The (10-12) surface of Hf3Nb2Ga3 [P63/mcm] was studied in the study of adsorption in HSE06 (starting from r2SCAN's structures), where its HSE06 adsorption energy of CO equals -3.495 eV.
The (112) surface of Zr₂Rh₃Pd₃ [Pmmm, no. 47] was studied in the study of adsorption in HSE06 (starting from r2SCAN's structures), where its HSE06 adsorption energy of CO equals -2.459 eV.
Within the study of adsorption in HSE06 (starting from r2SCAN+rVV10's structures), the (001) surface of Sn₃S₄ [C2/m, no. 12] is found to have a HSE06 adsorption energy of CO of -0.10 eV.
The (20-1) surface of MoGeAs [C2/m, no. 12] was studied in the study of adsorption in HSE06 (starting from r2SCAN's structures), where its HSE06 adsorption energy of CO equals -1.401 eV.
The (11-20) surface of Mg₂TeSe [R3m, no. 160] was studied in the study of adsorption in HSE06 (starting from r2SCAN+rVV10's structures), where its HSE06 adsorption energy of CO equals -0.38 eV.
Within the study of adsorption in HSE06 (starting from r2SCAN's structures), the (131) surface of TiTaB₃ [Cmcm, no. 63] is found to have a HSE06 adsorption energy of CO of -2.021 eV.
The (102) surface of Zn₄Se₃S [I-42m, no. 121] (slab: large) was studied in the study of adsorption in HSE06 (starting from r2SCAN's structures), where its HSE06 adsorption energy of CO equals -0.24 eV.
The (001) surface of sarabauite CaSb₁₀O₁₀S₆ was studied in the study of adsorption in HSE06 (starting from r2SCAN's structures), where its HSE06 adsorption energy of CO equals -0.10 eV.
The (01-11) surface of Li₃NdP₂ [P-3m1, no. 164] (slab: large) was studied in the study of adsorption in HSE06 (starting from r2SCAN's structures), where its HSE06 adsorption energy of CO equals -0.30 eV.
Within the study of adsorption in HSE06 (starting from r2SCAN+rVV10's structures), the (110) surface of zincblende aluminum antimonide is found to have a HSE06 adsorption energy of CO of -0.53 eV.
Within the study of adsorption in HSE06 (starting from r2SCAN's structures), the (110) surface of zinc-blende GaP [F-43m] is found to have a HSE06 adsorption energy of CO of -0.27 eV.
The (20-1) surface of CsY₃Cu₂Te₆ [C2/m, no. 12] was studied in the study of adsorption in HSE06 (starting from r2SCAN's structures), where its HSE06 adsorption energy of CO equals -0.43 eV.
The (0001) surface of MnSn₂I₆ [P-31m, no. 162] was studied in the study of adsorption in HSE06 (starting from r2SCAN's structures), where its HSE06 adsorption energy of CO equals -0.01 eV.
The (210) surface of MoIrSi [Pnma, no. 62] was studied in the study of adsorption in HSE06 (starting from r2SCAN's structures), where its HSE06 adsorption energy of CO equals -2.084 eV.
Within the study of adsorption in HSE06 (starting from r2SCAN's structures), the (001) surface of AgIn₂AsSe₂ [I-4m2, no. 119] is found to have a HSE06 adsorption energy of CO of -0.05 eV.
Within the study of adsorption in HSE06 (starting from r2SCAN+rVV10's structures), the (11-20) surface of hexagonal cadmium telluride is found to have a HSE06 adsorption energy of CO of -0.10 eV.